Computed values

corundum (Al₂O₃), substitutional Cu on the Al site, charge +1, spin 1/2, about C1 symmetry, nucleus: O with 3 Al at 1.87 to 1.99 Å and 1 Cu at 1.92 Å, 1.92 Å from the atom with the most spin
functional: DD-PBE0 on HSE06 geometries
isotropic ¹⁷O hyperfine constant A_iso: -36.6 MHz
anisotropic part b of the ¹⁷O hyperfine interaction (A∥ = a_iso + 2b): -18.2 MHz
¹⁷O nuclear quadrupole coupling e²Qq/h: -6.54 MHz
net spin within the atom's Voronoi cell: 0.100 electrons

alpha-quartz SiO₂, H interstitial paired with the H interstitial, charge -1, spin 1/2, about C2 symmetry, nucleus: O with 2 Si at 1.58 to 1.73 Å, 2.23 Å from the atom with the most spin, mean of 2 alike
functional: DD-PBE0 on HSE06 geometries
remark: this charge is never the stable one
isotropic ¹⁷O hyperfine constant A_iso: 3.41 MHz
anisotropic part b of the ¹⁷O hyperfine interaction (A∥ = a_iso + 2b): -5.17 MHz
¹⁷O nuclear quadrupole coupling e²Qq/h: -4.77 MHz
net spin within the atom's Voronoi cell: 0.023 electrons

monoclinic HfO2 in P21/c, Cr on Hf's site, charge +1, spin 1/2, about C1 symmetry, nucleus: O with 1 Cr at 1.77 Å and 2 Hf at 2.15 to 2.19 Å, 1.77 Å from the atom with the most spin
functional: r2SCAN on HSE06 geometries
remark: in a test radical the isotropic part was over 25% off the all-electron value
isotropic ¹⁷O hyperfine constant A_iso: 0.20 MHz
anisotropic part b of the ¹⁷O hyperfine interaction (A∥ = a_iso + 2b): -12.1 MHz

InGaZnO₄ in P2/m, substitutional Tc on the Ga site, Ga and Zn ordered in rows, charge +3, spin 1/2, about Cs symmetry, nucleus: O with 1 Tc at 1.84 Å and 3 In at 2.34 to 2.38 Å, 1.84 Å from the atom with the most spin
functional: DFT-HSE06
isotropic ¹⁷O hyperfine constant A_iso: -4.29 MHz
anisotropic part b of the ¹⁷O hyperfine interaction (A∥ = a_iso + 2b): -15.9 MHz
¹⁷O nuclear quadrupole coupling e²Qq/h: 2.89 MHz
asymmetry parameter η: 0.26
net spin within the atom's Voronoi cell: 0.076 electrons
s-projected spin magnetization within the atom's PAW sphere: 0.001 electrons